Simulation summary

Task: estimate the DFT (PBEsol) result for a neutral N interstitial in HfZrTiN3 (space group P3m1) (under +1.5% of biaxial strain in the (0001) plane, 24-atom cell).
Answer: maximum displacement of a host atom from its unrelaxed position 0.655 Å

Q: What does DFT (PBEsol) give for neutral $\mathrm{H_{i}}$ in Ga$_4$PSb$_3$ (space group #38) (supercell of 32 atoms)?
A: The maximum displacement of a host atom from its unrelaxed position is 0.604 Å.

Task: estimate the DFT (PBE) result for neutral $\mathrm{C_{i}}$ in Zr$_3$Mo$_3$Bi$_2$ (space group #155) (supercell of 32 atoms).
Answer: maximum displacement of a host atom from its unrelaxed position 0.274 Å

Q: What does DFT (PBE) give for a neutral B interstitial in beta′-ZnAg (space group Pm-3m) (32-atom cell)?
A: The maximum displacement of a host atom from its unrelaxed position is 0.449 Å.

Task: estimate the PBE+D3(BJ) result for neutral $\mathrm{H_{i}}$ in CdI2-type hafnium disulfide (supercell of 27 atoms).
Answer: maximum displacement of a host atom from its unrelaxed position 0.119 Å

Task: estimate the DFT (PBEsol) result for neutral $\mathrm{N_{i}}$ in NiAl$_7$ (space group #2) (supercell of 32 atoms).
Answer: maximum displacement of a host atom from its unrelaxed position 0.163 Å

Task: estimate the DFT (PBEsol) result for neutral $\mathrm{O_{i}}$ in BaPtP (space group #198) (supercell of 24 atoms).
Answer: maximum displacement of a host atom from its unrelaxed position 0.119 Å

Q: What does r2SCAN meta-GGA give for neutral $\mathrm{O_{i}}$ in magnesium antimonate (space group #136) (supercell of 36 atoms)?
A: The maximum displacement of a host atom from its unrelaxed position is 0.721 Å.

Task: estimate the DFT (PBEsol) result for a neutral Ni interstitial in Zr2PtNiSn2 (space group R3m) (24-atom cell).
Answer: maximum displacement of a host atom from its unrelaxed position 0.083 Å

Q: What does DFT (PBE) give for a neutral Cr vacancy in NbCrN (space group P4/nmm) (24-atom cell)?
A: The maximum displacement of a host atom from its unrelaxed position is 0.046 Å.

Q: What does DFT (PBEsol) give for a neutral Al interstitial in Sc2GaAlO6 (space group R3) (40-atom cell)?
A: The maximum displacement of a host atom from its unrelaxed position is 1.817 Å.

Q: What does DFT (PBE) give for neutral $\mathrm{V_{O}}$ (4-fold site) in Hf$_3$NbO$_8$ (space group #121) (supercell of 24 atoms)?
A: The maximum displacement of a host atom from its unrelaxed position is 0.331 Å.

Task: estimate the DFT (PBE) result for neutral $\mathrm{N_{i}}$ in hexagonal gallium nitride (supercell of 36 atoms).
Answer: maximum displacement of a host atom from its unrelaxed position 0.656 Å

Task: estimate the r2SCAN meta-GGA result for a neutral N interstitial in FeCo2NiB4 (space group Amm2) (24-atom cell).
Answer: maximum displacement of a host atom from its unrelaxed position 0.245 Å

Q: What does DFT (PBEsol) give for neutral $\mathrm{O_{i}}$ in HfNbN$_2$ (space group #156) (supercell of 36 atoms)?
A: The maximum displacement of a host atom from its unrelaxed position is 0.224 Å.

Task: estimate the DFT-LDA result for neutral $\mathrm{H_{i}}$ in YTi$_2$Ga$_4$ (space group #139) (supercell of 28 atoms).
Answer: maximum displacement of a host atom from its unrelaxed position 0.109 Å